Co2CuAl4 (space group C2/m)
functional: MS-B86bl
calculated bandgap: 0.00 eV